formula	symmetry	case	functional	work function φ [eV]
IrPt3Si2	Pmmm	(102) slab	r2SCAN	5.08
VNiPt	Cmcm	(010) surface	r2SCAN	4.82
KLa2Te3	P-3m1	(0001) surface	r²SCAN+rVV10	1.02
ScGa3Al2	P-3m1	(01-12) slab	r2SCAN	4.02
CrW2N3	Cmcm	(110) slab	r2SCAN	4.93
AlTiTeSe2Cl	P-3m1	(0001) slab	r²SCAN+D4	6.53
CaV17B36	P6/mmm	(0001) slab	r2SCAN	3.11
Pd8Au7In3	Cmmm	(100) slab	r²SCAN+rVV10	5.27
Rh3SbTe2	P63/mmc	(0001) slab	r²SCAN+rVV10	4.58
Ti4Ta3GaAlC6	P2/m	(001) slab	r2SCAN	4.08
Zr2O3	P42/nmc	(103) surface	r2SCAN	3.49
NiPd3	P-3m1	(02-21) slab	r2SCAN	5.02
TiPt2	Immm	(015) surface	r2SCAN	4.84
InZr3N2	P63/mmc	(10-10) slab	r2SCAN	3.40
Pr2TiN3	C2/c	(010) slab	r2SCAN	2.33
Pt2CuB	Immm	(110) slab	r2SCAN	4.82
Ti5Ge4	Pnma	(010) slab	PBEsol	4.94
Ta4Ni2Rh3Ir7	P-4m2	(114) slab, ISPIN = 1	r2SCAN	5.21
SmPd2Pb	P63/mmc	(10-11) surface	r2SCAN	3.27
V3Ni10Zn	C2/m	(112) surface, no spin	r2SCAN	4.96
HfTa3Si2	Fmm2	(110) slab	r2SCAN	3.93
RhIrP	P42/mmc	(113) surface	r2SCAN	5.02
Ru8B3	P63/mmc	(10-10) slab	r2SCAN	4.90
SrWN2	P63/mmc	(11-22) slab	r2SCAN	2.67
W3NiGa2C	Fd-3m	(100) slab, ISPIN = 1	PBEsol	4.16
Sc5Te6Se2	C2/m	(001) surface	PBEsol	6.30
Mg2Sn5Te8	P-3m1	(10-10) slab	r2SCAN	4.89
Ni2PtSi6	C2/c	(13-3) slab, ISPIN = 1	r2SCAN	4.76
CaTbPd2P2	P63/mmc	(11-28) slab	r2SCAN	3.90
CaPt2In7	I4/mmm	(103) slab	r2SCAN	3.53
PtCuAu6	Fm-3m	(110) slab	r2SCAN	5.10
NiB4	R-3m	(11-23) slab, ISPIN = 1	r2SCAN	5.21